First-principles data

PBEsol predicts that trigonal InGaSb2 in P3m1, No. 156 (remark: without LO-TO splitting) has a highest zone-center phonon of 205 cm-1. r2SCAN predicts that TaSiC2 in R3m (remark: without LO-TO splitting) has a highest zone-center phonon of 730 cm-1.